With r²SCAN+rVV10, we obtain for Ba3Nb2S9 (space group P21/c) an electron effective mass of 1.70 m_0. Calculations on BaGaAlO4 (space group C2) with r2SCAN meta-GGA yield an electron effective mass of 0.44 m_0. With r2SCAN meta-GGA, we obtain for triclinic Cl1 F2 Pd1 (space group P1) an electron effective mass of 3.30 m_0. Calculations on triclinic C9H12O4 (space group P-1) with r²SCAN+rVV10 yield an electron effective mass of 4.70 m_0. Calculations on Hf3TeBr7 (space group Cm) with r²SCAN+rVV10 yield an electron effective mass of 2.70 m_0. With r²SCAN+rVV10, we obtain for Tl5AuCl4 (space group I4/m) an electron effective mass of 0.17 m_0. With r²SCAN+rVV10, we obtain for monoclinic Eu1 K1 P1 Se4 (space group P21/m) an electron effective mass of 1.10 m_0. With r²SCAN+rVV10, we obtain for monoclinic Ca2 Rb3 Se6 U1 (space group C2/m) an electron effective mass of 7.00 m_0. Calculations on GaAl2Te3 (space group C2/m) with r²SCAN+rVV10 yield an electron effective mass of 0.42 m_0. With r²SCAN+rVV10, we obtain for hexagonal CsCmTe2 (space group P63/mmc) an electron effective mass of 0.54 m_0. With r²SCAN+rVV10, we obtain for triclinic C10H26O6P2Sn (space group P-1) an electron effective mass of 2.70 m_0. With r²SCAN+rVV10, we obtain for monoclinic Nb1 S3 (space group P21/c) an electron effective mass of 0.62 m_0. Calculations on C14H16 (space group P-1) with r²SCAN+rVV10 yield an electron effective mass of 5.40 m_0. With r2SCAN meta-GGA, we obtain for monoclinic Np1 O5 U1 (space group C2/c) an electron effective mass of 4.10 m_0. Calculations on Rb2NpSi3O9 (space group P63/m) with r2SCAN meta-GGA yield an electron effective mass of 32.00 m_0. Calculations on hexagonal At3 Br3 Zr2 (space group P-62m) with r²SCAN+rVV10 yield an electron effective mass of 1.20 m_0. Calculations on orthorhombic Mg1 Mo2 O5 (space group Cmcm) with r²SCAN+U yield an electron effective mass of 3.70 m_0. With r²SCAN+rVV10, we obtain for Tl3La2DySe6 (space group C2/m) an electron effective mass of 1.00 m_0. Calculations on trigonal Ag1 Al1 F6 Ni1 (space group P-31c) with r²SCAN+U yield an electron effective mass of 0.57 m_0. With r2SCAN meta-GGA, we obtain for orthorhombic Mg1 O5 Rh1 Sr2 (space group Cmc21) an electron effective mass of 3.00 m_0. With r2SCAN meta-GGA, we obtain for monoclinic As2 Ba2 O8 Pd1 (space group C2/m) an electron effective mass of 2.30 m_0. Calculations on triclinic C17H13N3O (space group P-1) with r²SCAN+rVV10 yield an electron effective mass of 8.50 m_0. With r²SCAN+rVV10, we obtain for Li2Pb3NpSe6 (space group C2/m) an electron effective mass of 5.70 m_0. Calculations on monoclinic Cl5 Cs2 In3 (space group C2/m) with r²SCAN+rVV10 yield an electron effective mass of 1.10 m_0.